[RPBE ΔSCF on r²SCAN+rVV10 geometries] adsorbate-free (111) surface of CoSi2 with Si/Co/Si as its top three atomic layers, surface Si atom (bonded to 3 Co and Si, and to N of the adsorbate; 0.1 Å above the adsorbate-free surface's top heavy atom) beside intact adsorbed Al(NMe2)3, surface coverage 0.91 nm⁻² (remark: its lab check passed, but had no case like this): Si 2p3/2 core-level binding energy relative to EF (calibrated against one experimental peak) = 99.56 eV, Si 2p3/2 BE shift from the substrate signal = 0.06 eV
[HSE06 ΔSCF on r²SCAN+rVV10 geometries] pristine β-Si3N4(10-10), surface Si atom (bonded to 3 N, and to Cl of the adsorbate; 0.4 Å above the adsorbate-free surface's top heavy atom; one of 2 alike) beside intact adsorbed HfCl4, surface coverage 0.76 nm⁻² (remark: its lab check passed, but had no case like this; partly dissociated, with a bond stretched by over 18%; at best metastable, as a reacted form is lower): Si 2p3/2 core-level binding energy (CLBE, from the surface's pre-adsorption vacuum level, aligned to one measured peak) = 108.55 eV, Si 2p3/2 BE shift from the substrate signal = 1.11 eV
[HSE06 ΔSCF on r²SCAN+rVV10 geometries] pristine Si0.5Ge0.5(100) with buckled dimers in a p(2×2) arrangement, surface Si atom (bonded to 3 Ge, and to C of the adsorbate; 0.4 Å below the adsorbate-free surface's top heavy atom) beside reacted InMe3 (split into CH3In (on Ge and Si), CH3 (on Ge) and CH3 (on Si)), surface coverage 0.82 nm⁻² (remark: its lab check passed, but had no case like this; one random arrangement of the alloy; other products may be lower): Si 2p3/2 core-level binding energy (CLBE, from the surface's pre-adsorption vacuum level, aligned to one measured peak) = 104.35 eV, Si 2p3/2 BE shift from the substrate signal = 0.12 eV
[RPBE ΔSCF on r²SCAN+rVV10 geometries] clean C54 TiSi2(001) surface, surface Si atom (bonded to Si and 4 Ti, and to C of the adsorbate; 0.1 Å above the adsorbate-free surface's top heavy atom) beside intact adsorbed RuCp2, surface coverage 0.64 nm⁻² (remark: its lab check passed, but had no case like this; the thin slab distorts; the surface is metastable, as it has a lower form; partly dissociated, with a bond stretched by over 18%; a bond of the surface opens): Si 2p3/2 core-level binding energy relative to EF (calibrated against one experimental peak) = 99.36 eV, Si 2p3/2 BE shift from the substrate signal = 0.28 eV
[r²SCAN ΔSCF on r²SCAN+rVV10 geometries] Si(100)-(2×1), with one OH and one H on each dimer, and every OH on the same side of the row, Si atom (in Cl2Si; bonded to 2 Cl, and to O and Si of the surface) of reacted SiCl2 (turned into Cl2HOSi (with OH from the slab, on Si)), coverage 0.85 per nm² (remark: its lab check passed, but had no case like this; the surface is metastable, as it has a lower form; other products may be lower): Si 2p3/2 core-level binding energy (CLBE, from the surface's pre-adsorption vacuum level, aligned to one measured peak) = 106.51 eV, Si 2p3/2 BE shift from the substrate signal = 2.94 eV, Si 2p3/2 core-level shift excluding final-state screening, relative to the same line of the substrate = 1.78 eV, final-state (screening) contribution to the Si 2p3/2 binding energy shift from the substrate line = 1.16 eV
[r²SCAN ΔSCF on r²SCAN+rVV10 geometries] amorphous HfO2 surface with F at an areal density of 6.7 atoms/nm², Si atom (in Cl5Si2; bonded to 3 Cl and Si) of reacted Si2Cl6 (split into Cl5FSi2 (with F from the slab, on Hf) and Cl (on Hf)), surface coverage 0.84 nm⁻² (remark: its lab check passed, but had no case like this; one small patch, and a learned potential made the glass; the surface is metastable, as it has a lower form; other products may be lower): Si 2p3/2 core-level binding energy (CLBE, from the surface's pre-adsorption vacuum level, aligned to one measured peak) = 109.09 eV